DFT results

Task: estimate the rev-vdW-DF2 result for the transition state for diffusion of N into the Si/Ti-terminated C54-TiSi2(131) surface (axes a < b < c, the most weakly bound atom of an adsorbed layer of 5.4 N atoms/nm² (4 per cell), with the others left on the surface, between its most stable site on the surface and that up to 2.15 Å deep).
Answer: largest displacement of a host atom (in the cell, from all its N atoms together) 0.99 Å and strain energy of the host lattice (in the cell, from all its N atoms together) 2.01 eV